Simulation summary

When the reaction CH3NHCH2* → CH3NHCH* + H* on Cu(111) is calculated with harmonic transition-state theory on RPBE//rev-vdW-DF2, the log10 of the rate constant of the forward reaction in s⁻¹ at 200 °C is 6.0, the log10 of the rate constant of the forward reaction in s⁻¹ at 300 °C is 7.4, the log10 of the rate constant of the forward reaction in s⁻¹ at 400 °C is 8.4 and the log10 of the site-normalized backward rate constant in s⁻¹ at unit coverages, 300 °C is 8.0. When the reaction CH2CH(C)C(CCH)CHC* → CH2CHC(CCH)CHC* + C* on Ru(10-15) is calculated with harmonic transition-state theory on RPBE//rev-vdW-DF2, the log10 of the rate constant of the forward reaction in s⁻¹ at 200 °C is 11.0, the log10 of the rate constant of the forward reaction in s⁻¹ at 300 °C is 11.4, the log10 of the rate constant of the forward reaction in s⁻¹ at 400 °C is 11.8 and the log10 of the site-normalized backward rate constant in s⁻¹ at unit coverages, 300 °C is 0.6. We ran harmonic transition-state theory on RPBE//rev-vdW-DF2 on the splitting of adsorbed C2 into 2 adsorbed carbon atoms on the aluminum-terminated (110) face of Al<sub>3</sub>Ti (remark: the saddle has no imaginary mode on a rigid slab) and found that its log10 of the rate constant of the forward reaction in s⁻¹ at 200 °C is -3.0, its log10 of the rate constant of the forward reaction in s⁻¹ at 300 °C is -0.3, its log10 of the rate constant of the forward reaction in s⁻¹ at 400 °C is 1.6 and its log10 of the site-normalized backward rate constant in s⁻¹ at unit coverages, 300 °C is 7.3. When AlH<sub>2</sub>(acac)* → AlH<sub>2</sub>* + acac* on Mo(110) (acac: acetylacetonate) is calculated with harmonic transition-state theory on optB88-vdW//rev-vdW-DF2 (remark: the same calculation in rev-vdW-DF2 missed its lab check on barriers; DFT didn't follow the whole path), the log10 of the rate constant of the forward reaction in s⁻¹ at 200 °C is 9.4, the log10 of the rate constant of the forward reaction in s⁻¹ at 300 °C is 10.1, the log10 of the rate constant of the forward reaction in s⁻¹ at 400 °C is 10.6, the log10 of the site-normalized backward rate constant in s⁻¹ at unit coverages, 300 °C is 10.4 and the log10 of the reactive sticking coefficient at 300 °C is 0.0. When the reaction Al(CH2CHCH2)Cl* → AlCl* + CH2CHCH2* on Al/Co-terminated CoAl(110) is calculated with harmonic transition-state theory on RPBE//rev-vdW-DF2, the log10 of the rate constant of the forward reaction in s⁻¹ at 200 °C is 10.9, the log10 of the rate constant of the forward reaction in s⁻¹ at 300 °C is 11.2, the log10 of the rate constant of the forward reaction in s⁻¹ at 400 °C is 11.4 and the log10 of the site-normalized backward rate constant in s⁻¹ at unit coverages, 300 °C is 8.0. When the reaction Ti(N(CH3)2)4* → Ti(N(CH3)2)3* + N(CH3)2* on Si-terminated C54-TiSi2(111) precovered with 8.8 Cl per nm² (supercell area of 1.82 nm²) is calculated with harmonic transition-state theory on rev-vdW-DF2 (remark: this method missed its lab check on clean surfaces' barriers; the surface itself rearranges; an adsorbed state may be short-lived; only a state on top of the layer, and a chemisorbed one may have been missed; the layer rearranges into a higher form than its reference, and a lower one may exist; may include a further rebuilding of the surface; only an estimate, as no saddle converged; may be too fast, as any rise to the separated fragments isn't counted), the log10 of the rate constant of the forward reaction in s⁻¹ at 200 °C is 0.1, the log10 of the rate constant of the forward reaction in s⁻¹ at 300 °C is 1.6 and the log10 of the rate constant of the forward reaction in s⁻¹ at 400 °C is 2.7. We ran harmonic transition-state theory on rev-vdW-DF2 on H<sub>2</sub>O_ads → OH_ads + H_ads on silicon-terminated NiSi<sub>2</sub>(111) (remark: this method missed its lab check on barriers) and found that its log10 of the rate constant of the forward reaction in s⁻¹ at 200 °C is 8.6, its log10 of the rate constant of the forward reaction in s⁻¹ at 300 °C is 9.2, its log10 of the rate constant of the forward reaction in s⁻¹ at 400 °C is 9.7, its log10 of the site-normalized backward rate constant in s⁻¹ at unit coverages, 300 °C is -1.2 and its log10 of the reactive sticking coefficient at 300 °C is -3.8. We ran harmonic transition-state theory on RPBE//rev-vdW-DF2 on the reaction SiCl3OC(CH3)(CHC(CH3)(O))* → acac* + SiCl3* on Ru/Si-terminated CsCl-type RuSi(110) (acac: acetylacetonate) (remark: a lower, chelated state may have been missed; DFT didn't follow the whole path; the reactant is unbound in this method, so this means little) and found that its log10 of the rate constant of the forward reaction in s⁻¹ at 200 °C is 0.2, its log10 of the rate constant of the forward reaction in s⁻¹ at 300 °C is 2.4 and its log10 of the rate constant of the forward reaction in s⁻¹ at 400 °C is 3.9. We ran harmonic transition-state theory on RPBE//rev-vdW-DF2 on the reaction Al(CH3CH(CH2)CH3)3Cl* + ScCp2* → Sc(CH3CH(CH2)CH3)Cp2* + Al(CH3CH(CH2)CH3)2Cl* on Al/Sc-terminated Al3Sc(111) and found that its log10 of the site-normalized forward rate constant in s⁻¹ at unit coverages, 200 °C is -7.7, its log10 of the site-normalized forward rate constant in s⁻¹ at unit coverages, 300 °C is -4.3 and its log10 of the site-normalized forward rate constant in s⁻¹ at unit coverages, 400 °C is -2.0. When the elementary step CHCHCHCHCH* + * → CHCHCH* + C<sub>2</sub>H<sub>2</sub>* on Si-terminated CoSi<sub>2</sub>(111) is calculated with harmonic transition-state theory on rev-vdW-DF2 (remark: this method missed its lab check on barriers), the log10 of the rate constant of the forward reaction in s⁻¹ at 200 °C is 3.6, the log10 of the rate constant of the forward reaction in s⁻¹ at 300 °C is 5.2, the log10 of the rate constant of the forward reaction in s⁻¹ at 400 °C is 6.4 and the log10 of the site-normalized backward rate constant in s⁻¹ at unit coverages, 300 °C is 3.7. We ran harmonic transition-state theory on r2SCAN+rVV10//rev-vdW-DF2 on AlHCl<sub>2</sub>_ads → AlHCl_ads + Cl_ads on aluminum-terminated Al<sub>3</sub>Ta(110) (remark: the same calculation in rev-vdW-DF2 missed its lab check on barriers) and found that its log10 of the rate constant of the forward reaction in s⁻¹ at 200 °C is 6.5, its log10 of the rate constant of the forward reaction in s⁻¹ at 300 °C is 7.6, its log10 of the rate constant of the forward reaction in s⁻¹ at 400 °C is 8.4, its log10 of the site-normalized backward rate constant in s⁻¹ at unit coverages, 300 °C is 12.7 and its log10 of the reactive sticking coefficient at 300 °C is 0.0. When the decomposition of adsorbed CH<sub>3</sub>CH to adsorbed CH<sub>3</sub>C and adsorbed H on silicon-terminated TiSi(210) (indexed with b < c < a) is calculated with harmonic transition-state theory on optB88-vdW//rev-vdW-DF2 (remark: the same calculation in rev-vdW-DF2 missed its lab check on barriers), the log10 of the rate constant of the forward reaction in s⁻¹ at 200 °C is 4.3, the log10 of the rate constant of the forward reaction in s⁻¹ at 300 °C is 5.9, the log10 of the rate constant of the forward reaction in s⁻¹ at 400 °C is 7.0 and the log10 of the site-normalized backward rate constant in s⁻¹ at unit coverages, 300 °C is 8.4. When the reaction Rh(chd)* → Rh* + chd* on Rh(111) (chd: 1,3-cyclohexadiene) is calculated with harmonic transition-state theory on RPBE//rev-vdW-DF2 (remark: DFT didn't follow the whole path), the log10 of the rate constant of the forward reaction in s⁻¹ at 200 °C is 2.4, the log10 of the rate constant of the forward reaction in s⁻¹ at 300 °C is 4.2, the log10 of the rate constant of the forward reaction in s⁻¹ at 400 °C is 5.4 and the log10 of the site-normalized backward rate constant in s⁻¹ at unit coverages, 300 °C is 12.3. We ran harmonic transition-state theory on rev-vdW-DF2 on the surface reaction CH<sub>3</sub>CH<sub>2</sub>OH_ads → CH<sub>3</sub>CHOH_ads + H_ads on single-crystal Ir(111) (remark: this method missed its lab check on barriers) and found that its log10 of the rate constant of the forward reaction in s⁻¹ at 200 °C is 7.6, its log10 of the rate constant of the forward reaction in s⁻¹ at 300 °C is 8.6, its log10 of the rate constant of the forward reaction in s⁻¹ at 400 °C is 9.4, its log10 of the site-normalized backward rate constant in s⁻¹ at unit coverages, 300 °C is 6.4 and its log10 of the reactive sticking coefficient at 300 °C is -1.5. We ran harmonic transition-state theory on r2SCAN+rVV10//rev-vdW-DF2 on the decomposition CH<sub>3</sub>CHNCH<sub>3</sub>* → CH<sub>3</sub>CNCH<sub>3</sub>* + H* over Si-terminated IrSi(011), indexed with b < a < c (remark: the same calculation in rev-vdW-DF2 missed its lab check on barriers) and found that its log10 of the rate constant of the forward reaction in s⁻¹ at 200 °C is 9.4, its log10 of the rate constant of the forward reaction in s⁻¹ at 300 °C is 9.9, its log10 of the rate constant of the forward reaction in s⁻¹ at 400 °C is 10.2, its log10 of the site-normalized backward rate constant in s⁻¹ at unit coverages, 300 °C is 4.7 and its log10 of the reactive sticking coefficient at 300 °C is 0.0. We ran harmonic transition-state theory on rev-vdW-DF2 on the elementary step Mo(HCl)(NH)Cl<sub>4</sub>* → Mo(NH)Cl<sub>4</sub>* + HCl* on the Mo/N termination of β-Mo<sub>2</sub>N(001) (remark: this method missed its lab check on barriers) and found that its log10 of the rate constant of the forward reaction in s⁻¹ at 200 °C is 7.4, its log10 of the rate constant of the forward reaction in s⁻¹ at 300 °C is 8.2, its log10 of the rate constant of the forward reaction in s⁻¹ at 400 °C is 8.8 and its log10 of the site-normalized backward rate constant in s⁻¹ at unit coverages, 300 °C is -6.2. We ran harmonic transition-state theory on optB88-vdW//rev-vdW-DF2 on SiF<sub>3</sub>CH<sub>3</sub>* → SiF<sub>2</sub>CH<sub>3</sub>* + F* on Si-terminated tetragonal MoSi<sub>2</sub>(112) with 14.5 F/nm² preadsorbed (supercell area of 1.24 nm²) (remark: the same calculation in rev-vdW-DF2 missed its lab check on clean surfaces' barriers; the surface itself rearranges; the layer rearranges into a lower form than its reference; an adsorbed state may be short-lived; the layer has a lower arrangement that the search missed; counts from the reactant's rearranged layer; the top may be too high, as its layer is in a higher form than the reactant's; may include a further rebuilding of the surface) and found that its log10 of the rate constant of the forward reaction in s⁻¹ at 200 °C is -14.5, its log10 of the rate constant of the forward reaction in s⁻¹ at 300 °C is -9.9 and its log10 of the rate constant of the forward reaction in s⁻¹ at 400 °C is -6.6. When SiCl<sub>2</sub>OCH(CH<sub>2</sub>N(CH<sub>3</sub>)<sub>2</sub>)(CH<sub>3</sub>)_ad → dmap_ad + SiCl<sub>2</sub>_ad at the (100) surface of Ni<sub>2</sub>Si (δ phase, Ni-terminated, b < a < c) (dmap: 1-dimethylamino-2-propoxide) is calculated with harmonic transition-state theory on RPBE//rev-vdW-DF2 (remark: the barrier may be too low, as DFT didn't follow the whole path), the log10 of the rate constant of the forward reaction in s⁻¹ at 200 °C is -0.5, the log10 of the rate constant of the forward reaction in s⁻¹ at 300 °C is 1.8, the log10 of the rate constant of the forward reaction in s⁻¹ at 400 °C is 3.5 and the log10 of the site-normalized backward rate constant in s⁻¹ at unit coverages, 300 °C is 5.8. We ran harmonic transition-state theory on optB88-vdW//rev-vdW-DF2 on the surface reaction CH<sub>2</sub>C(CH)CH<sub>2</sub>(a) → CH<sub>2</sub>C(C)CH<sub>2</sub>(a) + H(a) on the N termination of ε-TaN(10-11) (remark: the same calculation in rev-vdW-DF2 missed its lab check on barriers) and found that its log10 of the rate constant of the forward reaction in s⁻¹ at 200 °C is 5.8, its log10 of the rate constant of the forward reaction in s⁻¹ at 300 °C is 7.1, its log10 of the rate constant of the forward reaction in s⁻¹ at 400 °C is 8.0 and its log10 of the site-normalized backward rate constant in s⁻¹ at unit coverages, 300 °C is 3.8. We ran harmonic transition-state theory on optB88-vdW//rev-vdW-DF2 on AlH(CH<sub>3</sub>)F* dissociation to AlH(CH<sub>3</sub>)* + F* on the (110) face of the γ phase of TiAl, Al-terminated (remark: the same calculation in rev-vdW-DF2 missed its lab check on barriers) and found that its log10 of the rate constant of the forward reaction in s⁻¹ at 200 °C is 7.8, its log10 of the rate constant of the forward reaction in s⁻¹ at 300 °C is 8.7, its log10 of the rate constant of the forward reaction in s⁻¹ at 400 °C is 9.3, its log10 of the site-normalized backward rate constant in s⁻¹ at unit coverages, 300 °C is 11.7 and its log10 of the reactive sticking coefficient at 300 °C is 0.0. When Hf(NH<sub>2</sub>)I<sub>2</sub>* → HfI<sub>2</sub>* + NH<sub>2</sub>* on Hf/N-terminated HfN(100) is calculated with harmonic transition-state theory on rev-vdW-DF2 (remark: this method missed its lab check on barriers), the log10 of the rate constant of the forward reaction in s⁻¹ at 200 °C is 1.3, the log10 of the rate constant of the forward reaction in s⁻¹ at 300 °C is 3.3 and the log10 of the rate constant of the forward reaction in s⁻¹ at 400 °C is 4.8. When NbI<sub>5</sub>* + H* → NbI<sub>4</sub>* + HI* on Si-terminated NbSi<sub>2</sub>(10-12) is calculated with harmonic transition-state theory on r2SCAN+rVV10//rev-vdW-DF2 (remark: the same calculation in rev-vdW-DF2 missed its lab check on barriers; further bonds break past the saddle), the log10 of the site-normalized forward rate constant in s⁻¹ at unit coverages, 200 °C is -2.0, the log10 of the site-normalized forward rate constant in s⁻¹ at unit coverages, 300 °C is 0.7 and the log10 of the site-normalized forward rate constant in s⁻¹ at unit coverages, 400 °C is 2.6. We ran harmonic transition-state theory on RPBE//rev-vdW-DF2 on the loss of one H atom from adsorbed CH<sub>3</sub>N(CH)CH<sub>2</sub> to the Al/Rh-terminated RhAl(110) surface, leaving CH<sub>3</sub>N(CH)CH* and H* and found that its log10 of the rate constant of the forward reaction in s⁻¹ at 200 °C is 4.2, its log10 of the rate constant of the forward reaction in s⁻¹ at 300 °C is 5.7, its log10 of the rate constant of the forward reaction in s⁻¹ at 400 °C is 6.7 and its log10 of the site-normalized backward rate constant in s⁻¹ at unit coverages, 300 °C is 8.6. When the loss of one H atom from adsorbed Ti(NH<sub>3</sub>)Br to the N/Ti-terminated TiN(100) surface, leaving Ti(NH<sub>2</sub>)Br* and H* is calculated with harmonic transition-state theory on rev-vdW-DF2 (remark: this method missed its lab check on barriers), the log10 of the rate constant of the forward reaction in s⁻¹ at 200 °C is 8.9, the log10 of the rate constant of the forward reaction in s⁻¹ at 300 °C is 9.4, the log10 of the rate constant of the forward reaction in s⁻¹ at 400 °C is 9.7 and the log10 of the site-normalized backward rate constant in s⁻¹ at unit coverages, 300 °C is 1.9.